{"formula": "KLiTlSb", "sg": "R3m", "xc": "PET-OMAD-S (machine-learned potential)", "lowest ω_opt(Γ) (< 0 if imaginary) [1/cm]": 75.28}
{"formula": "Al4B3P7", "sg": "Imm2, No. 44", "xc": "PET-OMat-S (machine-learned potential)", "lowest ω_opt(Γ) (< 0 if imaginary) [1/cm]": 94.68}
{"formula": "Au4HfSc", "sg": "C2/m, No. 12", "xc": "PET-OMat-S (machine-learned potential)", "lowest ω_opt(Γ) (< 0 if imaginary) [1/cm]": 72.17}
{"formula": "Ba2O9ScSrTi2", "sg": "P-3m1, No. 164", "xc": "DFT-HSE06", "lowest ω_opt(Γ) (< 0 if imaginary) [1/cm]": 93.69}
{"formula": "K2NaUF6", "sg": "Fm-3m", "xc": "SevenNet-0 (machine-learned potential)", "lowest ω_opt(Γ) (< 0 if imaginary) [1/cm]": -93.29}
{"formula": "MgHg4S5", "sg": "P63mc", "xc": "SevenNet-0+D3(BJ) (machine-learned potential)", "lowest ω_opt(Γ) (< 0 if imaginary) [1/cm]": 10.72}
{"formula": "LaInWO6", "sg": "P312", "xc": "PET-OMat-S (machine-learned potential)", "lowest ω_opt(Γ) (< 0 if imaginary) [1/cm]": 73.77}
{"formula": "Mo3Al2", "sg": "P4/mbm", "xc": "DFT-PBEsol", "lowest ω_opt(Γ) (< 0 if imaginary) [1/cm]": 66.82}
{"formula": "Au3Mo", "sg": "R-3m, No. 166", "xc": "EAM (force field)", "lowest ω_opt(Γ) (< 0 if imaginary) [1/cm]": 35.10}
{"formula": "C20H20AsF6O4S12", "sg": "P-1", "case": "at 2 GPa", "xc": "r2SCAN+D3(BJ)", "lowest ω_opt(Γ) (< 0 if imaginary) [1/cm]": 41.34}
{"formula": "CaO8V3", "sg": "P21/m, No. 11", "xc": "SevenNet-0 (machine-learned potential)", "lowest ω_opt(Γ) (< 0 if imaginary) [1/cm]": -66.49}
{"formula": "AuBa4Pt", "sg": "C2/m, No. 12", "xc": "DFT-PBEsol", "lowest ω_opt(Γ) (< 0 if imaginary) [1/cm]": 32.52}